DFT results

[HSE06 hybrid DFT] interstitial H in amorphous In-Sc oxide (In:Sc = 5:1), mean over 3 sites with 3 In around the site (remark: a learned potential made the glass; probably too shallow; leaves out levels buried in the valence band): filled Kohn-Sham level of H relative to the conduction band minimum, charge -1 = -2.18 eV
[HISS] hydrogen interstitial defect in amorphous In-Sn-Zn oxide of metal composition In:Sn:Zn = 3:1:2, mean over sites (remark: a learned potential made the glass; leaves out levels buried in the valence band, so may be too shallow): filled Kohn-Sham level of H relative to the conduction band minimum, charge -1 = -2.50 eV